Calculated properties

Q: What does LDA give for In3Al3P2Sb4 in P3m1 (remark: doubtful: it includes the strain energy of another functional's geometry)?
A: The formation energy per atom is -0.14 eV atom⁻¹.

Q: What does r2SCAN give for LiIrS2 in R-3m?
A: The formation energy per atom is -0.84 eV atom⁻¹.